When BaCdCu2P2 in P-3m1, #164 is calculated with OFR2, the density of states within about 0.2 eV of the Fermi level is 0.132 states/eV per atom.
When Ag (-1.5% biaxial strain in the (111) plane) is calculated with GGA-PBEsol, the density of states within about 0.2 eV of the Fermi level is 0.259 states/eV per atom and the mean Fermi velocity is 14.29 10⁵ m/s.
We ran r²SCAN on Ti2Ru5 in R-3m, #166 and found that its density of states within about 0.2 eV of the Fermi level is 1.023 states/eV per atom.
When HfWZr2Si4 in Pmm2, #25 is calculated with HSE, the density of states within about 0.2 eV of the Fermi level is 0.348 states/eV per atom.
We ran r²SCAN on MgLa2TaO6 in R-3, #148 (-3% biaxial strain in the (11-20) plane, other dimensions held) and found that its density of states within about 0.2 eV of the Fermi level is 0.363 states/eV per atom, its energy relative to the unstrained cell is 29.66 meV/atom and its mean in-plane stress, positive in tension is -13.12 GPa.
When Y6FeBi2 in P-62m, #189 is calculated with vdW-DF2, the density of states within about 0.2 eV of the Fermi level is 1.018 states/eV per atom, the spin polarisation near the Fermi level is 24.15 % and the largest spin moment on one atom is 1.523 μB.
We ran MS0 on Ge3C in Imm2 and found that its density of states within about 0.2 eV of the Fermi level is 0.055 states/eV per atom.
We ran optPBE-vdW on RhAuCu4 in Pmmm (+3% biaxial strain in the (001) plane) and found that its density of states within about 0.2 eV of the Fermi level is 0.720 states/eV per atom.
We ran GGA-PBEsol on VRhAu in I4mm (on the lattice of NbRhAu) and found that its density of states within about 0.2 eV of the Fermi level is 0.891 states/eV per atom, its mean Fermi velocity is 2.294 10⁵ m/s, its spin polarisation near the Fermi level is 6.44 % and its largest spin moment on one atom is 0.341 μB.
We ran revTPSS on AlWTiHf2N5 in Imm2, #44 (+2% uniaxial strain along [010]) and found that its density of states within about 0.2 eV of the Fermi level is 0.372 states/eV per atom.
We ran GGA-PBEsol on monoclinic CoGe and found that its density of states within about 0.2 eV of the Fermi level is 0.571 states/eV per atom.
When Ti3GeO in Pm-3m, #221 (on the lattice of Ti3PbO) is calculated with LDA, the density of states within about 0.2 eV of the Fermi level is 1.716 states/eV per atom, the spin polarisation near the Fermi level is 6.96 % and the largest spin moment on one atom is 0.214 μB.